DFT results

The point defect O(i) in rutile tin(IV) oxide (charge +1, spin 1/2, about C1 symmetry, nucleus: Sn with 6 O at 2.04 to 2.09 Å, 3.41 Å from the atom with the most spin) was studied in PBEsol on HSE06 geometries (remark: the isotropic part lacks core polarization), where its Fermi contact term of the ¹¹⁹Sn hyperfine interaction equals -7.09 MHz and its anisotropic ¹¹⁹Sn hyperfine coupling constant b (A∥ = a + 2b) equals -0.76 MHz.